{"compound": "a parallel bilayer of WS2 on MoS2 in AbA BcB stacking", "system": "sites lettered from the bottom, anions in capitals, strained to a common lattice, doped by two symmetric gates, carriers at 300 K, atoms held fixed", "method": "rev-vdW-DF2 with spin-orbit coupling", "remark": "not checked against measurements; rough if the carriers fill a light pocket", "Fermi level minus the valence band maximum with 3×10¹³ holes per cm² [meV]": -67, "Fermi level minus the valence band maximum with 1×10¹³ holes per cm² [meV]": -8, "Fermi level minus the valence band maximum with 0.3×10¹³ holes per cm² [meV]": 32, "Fermi level minus the conduction band minimum with 0.3×10¹³ electrons per cm² [meV]": -41, "Fermi level minus the conduction band minimum with 1×10¹³ electrons per cm² [meV]": -13, "Fermi level minus the conduction band minimum with 3×10¹³ electrons per cm² [meV]": 5}
{"compound": "gas-phase dissociative electron attachment e⁻ + Ta(NtBu)H3 → Ta(NtBu)H2⁻ + H", "method": "B2GP-PLYP-D3(BJ)//ωB97X-D3(BJ)", "remark": "not checked against measurements; a ground state's spin is unsure", "thermochemical threshold energy at 0 K [eV]": 2.70}
{"compound": "Mo on W's site beside an adatom of H in free-standing monolayer 2H-WS2", "method": "r2SCAN+rVV10 + SOC", "remark": "the same atoms are lower as another defect; such values missed their lab check", "transition level above valence band (+1/0) [eV]": 0.64, "transition level below conduction band (+1/0) [eV]": 1.07, "transition level relative to the vacuum level (+1/0) [eV]": -5.08}
{"compound": "isolated neutral Mg–Al atom pair", "system": "lowest electronic state found, relative to the separated-atom limit", "method": "scalar-relativistic PBE0", "remark": "not checked against measurements", "interaction energy (0.1 Å apart) [eV]": 11596.9, "interaction energy (0.125 Å apart) [eV]": 8144.7, "interaction energy (0.15 Å apart) [eV]": 6018.4, "interaction energy (0.2 Å apart) [eV]": 3578.6, "interaction energy (0.25 Å apart) [eV]": 2262.4, "interaction energy (0.3 Å apart) [eV]": 1499.1}
{"compound": "second transition state (TS2) on the pathway in which HF2⁻ attacks Y(OH)2(H2O)-OY(OH)2(H2O) (a cluster representing Y2O3) in water and breaks its Y–O bond", "system": "3 further explicit waters, etchant at 1 mol/L, a path on which the metal first binds the new group; at this point: Y-F forms", "method": "ωB97M-V/SMD//B3LYP-D4", "Y-O Wiberg bond order (bond to the leaving group)": 0.42, "intrinsic atomic orbital charge on the central Y [e]": 1.54, "intrinsic atomic orbital charge on the leaving O [e]": -0.86, "Y-F Wiberg bond order (forming bond)": 0.10}
{"compound": "non-crystalline Ga-Zn oxide of metal composition Ga:Zn = 2:1", "system": "O atom (of a hydroxyl; neighbours Ga at 1.89 Å (which has 4 O), Ga at 1.89 Å (4 O); H at 1.048 Å; 1.05 Å from the defect) at interstitial H (charge +1; as a hydroxyl; nearest metals Ga at 2.2 Å, Ga at 2.3 Å, Ga at 2.6 Å, Ga at 2.8 Å and Ga at 3.4 Å)", "method": "r2SCAN ΔSCF", "remark": "a learned potential made the glass; without the cell's charged background, about 0.2 eV higher per unit of positive charge", "core-level O 1s binding-energy shift (relative to its element's mean in the defect-free film) [eV]": 0.92}
{"compound": "Cu substituting for Co at the coincidence interface of Si-terminated CoSi2(111) with Ti(0001)", "system": "0.86 nm² of interface per solute atom, supercell with 7:12 surface cells, rotation angle 10.9°, in-plane strains in Ti of -2.2% and -2.2%", "method": "RPBE", "remark": "not checked against measurements; an idealized interface, with no sites tried inside the Ti; the partner has distorted; the interface was relaxed in a higher electronic state", "segregation energy from a substitutional site in bulk CoSi2 (negative if bound) (most stable site) [eV]": -0.05}
{"compound": "SiBr4 adsorbed on hydroxylated monoclinic ZrO2(-111), with 4.5 bridging OH per nm²", "system": "coverage 0.75 per nm², intact", "method": "r2SCAN+rVV10", "remark": "not checked against measurements; partly dissociated, with a bond stretched by over 18%; a bond of the surface opens", "adsorption energy (negative if bound) [eV]": -2.28}